First-principles data

With DFT-HSE06, we obtain for orthorhombic Pb7ZnTe8 (Pmmm) a calculated band gap of 0.6 eV.

With DFT (LDA), we obtain for orthorhombic Ga3NSb2 (Pmm2) a calculated band gap of 0.0 eV.